Simulation summary

Crystal  Case  Theory  Remark  Result
gas-phase dissociative electron attachment e⁻ + triaz → CH3CHNNNCH(CH3)2 + CH3⁻  parent molecule: the neutral radical of the 1,3-diisopropyltriazenido ligand  r²SCAN-D4//ωB97X-D3(BJ)  not checked against measurements  thermochemical threshold E_th(0 K) 1.47 eV
surface reaction AlCl3(ads) + CuI(ads) → AlCl3I(ads) + Cu(ads) on Al-terminated θ-CuAl2(001)  -  harmonic transition-state theory on optB88-vdW//rev-vdW-DF2  the same calculation in rev-vdW-DF2 missed its lab check on barriers; the surface itself rearranges  log₁₀(k_−1/s⁻¹), reverse step, per site with θ = 1 for each reacting adsorbate, T = 300 °C 9.0